HSE06 gives Sb_Ni in CrB-type BNi (1/12 substitution) an average DOS within approximately ±0.4 eV of the Fermi level of 0.280 states/eV per atom. PBEsol gives neutral Vac_Zr (site 3 of 5) in monoclinic C3Hf2N4Zr5 (space group Cm) (supercell size: 42 atoms, reference: pure elements) a formation energy E_f of 4.04 eV. HSE06 gives monoclinic Cu7Pt5 (space group C2/m) an average DOS within approximately ±0.4 eV of the Fermi level of 0.357 states/eV per atom. WC gives Sb_Al in B2 AlNi (space group Pm-3m) (1/16 substitution) an average DOS within approximately ±0.4 eV of the Fermi level of 0.410 states/eV per atom.